DFT results

| Crystal | Space group | Method | States at the Fermi level [per eV per atom] |
|---|---|---|---|
| Sc₅Pd₂As (scandium palladium arsenide) | I4/mcm, tetragonal | DFT (r2SCAN) | 0.71 |